| crystal | space group | case | measured | functional | theoretical band gap E$_g$ [eV] |
|---|---|---|---|---|---|
| 4H-SiC | P63mc | +2.4% uniaxial strain along [1-100] | unstrained SiC (4H, P63mc): band gap 3.23 eV (300 K) | PBE0@PBE | 3.67 |